DFT results

β-zirconium monosilicide in Cmcm, (111) face
functional: r2SCAN
remark: on (111), C next to Zr, H to Si and Zr
CH4 dissociation barrier starting from the gas-phase molecule at the r2SCAN level: 0.95 eV
r2SCAN saddle-point energy for CH4 dissociation: 0.95 eV
EFS(CH4 dissociation, adjacent fragments, r²SCAN): 0.45 eV

Cs2AgSeCl in Cmc2_1
functional: optB86b-vdW
mass per unit volume: 4.77 g/cc
ΔE vs. competing phases: 52 meV/atom

CsRbPdGe2 in P-1, (001) surface
functional: r2SCAN+rVV10
γ_surf: 0.3 J m⁻²

CsRbSnGeI4Br2 in P2_1
functional: r2SCAN+rVV10
formation enthalpy: -1.1 eV per atom

Sr2BiVO6 in Cmc2_1
functional: r2SCAN
mass per unit volume: 5.33 g/cc
ΔE vs. competing phases: -2 meV/atom
cohesive energy per atom: 5.42 eV per atom

chalcopyrite silver gallium sulfide in I-42d, face: (0 0 1)
functional: r2SCAN+rVV10, with faces that a learned potential relaxed and DFT didn't
5 nm particle formation energy from slabs optimized with a machine learning potential rather than DFT: -0.519 eV per atom

CoRh2S4 in C2/m, (100) face
functional: the study of adsorption in HSE06+D4 (starting from r2SCAN+rVV10's structures)
ΔE_H* (HSE06+D4): -1.07 eV
ΔE_S* (HSE06+D4): -1.08 eV
ΔE_H* − ΔE_S* at the HSE06-D4 level: 0.01 eV

AgAlTeS in I2_12_12_1
functional: r2SCAN+rVV10
formation enthalpy: -0.6 eV per atom